Computed values

r2SCAN meta-GGA run on α-Al2O3 (R-3c), C on Al's site next to Ga on Al's site, charge +1, C1 symmetry, local vibrational mode: the highest of 3 (remark: its lab check passed, but had no case like this) finished: harmonic isotopic shift Δν relative to ¹²C on ¹³C labeling of the defect's C atom = -41.3 cm-1, harmonic isotopic shift on replacing ¹⁶O with ¹⁸O at a site 1.29 Å from the defect's C = -9.7 cm-1
r2SCAN meta-GGA run on Si, Se–O defect pair (Se_{Si}–O_{i}), charge 0, Cs symmetry, local vibrational mode: the highest of 2, an asymmetric Si-O-Si stretch finished: harmonic ¹⁶O → ¹⁸O isotope shift for the defect O atom = -50.3 cm-1
r2SCAN meta-GGA run on 4H-SiC, S–O defect pair (S_{C}–O_{i}), 4H polytype, charge 0, Cs symmetry, local vibrational mode: the 2nd highest of 2, in a phonon gap (remark: its lab check passed, but had no case like this; the structure may be metastable in r2SCAN) finished: harmonic ¹⁶O → ¹⁸O isotope shift for the defect O atom = -9.8 cm-1
r2SCAN meta-GGA run on alpha-quartz SiO2 (P3221), B on Si's site next to C on Si's site, charge 0, C1 symmetry, local vibrational mode: the 6th highest of 6, in a phonon gap (remark: its lab check passed, but had no case like this) finished: ¹¹B→¹⁰B isotope shift of the harmonic frequency for the defect's B atom = 7.0 cm-1
r2SCAN meta-GGA run on GaN, As–H defect pair (As_{N}–H_{i}), charge -1, Cs symmetry, local vibrational mode: the 2nd highest of 3 finished: Δω_harm (H→D at the defect) = -365.3 cm-1, harmonic frequency ratio r = ω(H)/ω(D) for deuterium substitution of the defect's hydrogen = 1.370
r2SCAN meta-GGA run on baddeleyite-type HfO2, Si–Sr defect pair (Si_{Hf}–Sr_{Hf}), charge -2, C1 symmetry, local vibrational mode: the highest of 3, mainly a stretch of O-Si (remark: its lab check passed, but had no case like this) finished: Δω_harm (²⁸Si→³⁰Si at defect Si) = -5.8 cm-1, harmonic isotopic shift on replacing ¹⁶O with ¹⁸O at a site 1.62 Å from the defect's Si = -41.6 cm-1
r2SCAN meta-GGA run on β-Si3N4, N-on-Si antisite defect (N_{Si}), charge +2, Cs symmetry, local vibrational mode: the 4th highest of 4, mostly of atoms other than the defect's N, in a phonon gap (remark: its lab check passed, but had no case like this) finished: harmonic wavenumber shift Δν for ¹⁵N-for-¹⁴N substitution at the defect's nitrogen atom = -0.6 cm-1